Calculated properties

We ran PBE on hexagonal LiNbO2 (lithium niobite) (P-6m2) (remark: doubtful: it includes the strain energy of another functional's geometry) and found that its heat of formation is -1.88 eV/atom.

We ran r²SCAN on PdNiSi2 (Pmn21) and found that its heat of formation is -0.45 eV/atom.

We ran PET-MAD-S 1.6 (machine-learned potential) on orthorhombic Y2PCl2F (Pmmm) and found that its heat of formation is -2.35 eV/atom.

We ran PBEsol on rhombohedral GaP (gallium monophosphide) (R-3m) and found that its heat of formation is -0.28 eV/atom. Measurements on GaP (F-43m) find a formation enthalpy of -103.8 kJ/mol (from red phosphorus).

When cubic K2VNbO6 (potassium vanadium niobium oxide) (Fm-3m) is calculated with PBEsol, the heat of formation is -2.43 eV/atom.

We ran MACE-MPA-0 (machine-learned potential) on tetragonal KLaGeO4 (P4/nmm) and found that its heat of formation is -2.47 eV/atom.

When Sr2ZrTiO6 (Pmm2) is calculated with r²SCAN (remark: doubtful), the heat of formation is -3.53 eV/atom.

We ran r²SCAN on γ′-tetracobalt nitride (ferromagnetic) (remark: doubtful: it includes the strain energy of another functional's geometry) and found that its heat of formation is 0.05 eV/atom.